Simulation summary

We ran optB88-vdW//rev-vdW-DF2 on the surface reaction H2O2_ads → OOH_ads + H_ads on Ir(111) with 2.9 × 10¹⁴ cm⁻² of preadsorbed PF3 (1.03 nm² cell) (remark: the same calculation in rev-vdW-DF2 missed its lab check on clean surfaces' barriers; a reactant or product has no intact minimum; further bonds break past the saddle) and found that its forward activation barrier from the adsorbed reactant is 0.67 eV and its transition-state energy relative to that on the clean surface, both referenced to the gas phase is 0.03 eV.

When CH3OH* → CH2OH* + H* on Ru(0001) at a MeCp precoverage of 1.9 nm⁻² (1.59 nm² cell) is calculated with rev-vdW-DF2 (remark: this method missed its lab check on clean surfaces' barriers), the forward activation barrier from the adsorbed reactant is 0.63 eV and the reverse activation energy relative to the separately adsorbed products is 1.02 eV.

We ran r2SCAN+rVV10//rev-vdW-DF2 on Rh(c-CCHCHCHCH)(CO)2* → Rh(CO)2* + c-CCHCHCHCH* on Rh(100) (remark: the same calculation in rev-vdW-DF2 missed its lab check; an adsorbate's ring lies on the surface, and has nearly left its metal) and found that its forward activation barrier from the adsorbed reactant is 0.70 eV.

We ran optB88-vdW//rev-vdW-DF2 on *N2H4 → *NH2NH + *H on Mo(321) predosed with iodine to 6.3 atoms nm⁻² (1.11 nm² cell) (remark: the same calculation in rev-vdW-DF2 missed its lab check on clean surfaces' barriers; the barrier may be too high, as the path starts above the reactants' lowest state) and found that its forward activation barrier from the adsorbed reactant is 0.79 eV, its reverse activation energy relative to the separately adsorbed products is 1.46 eV and its transition-state energy relative to that on the clean surface, both referenced to the gas phase is 0.52 eV.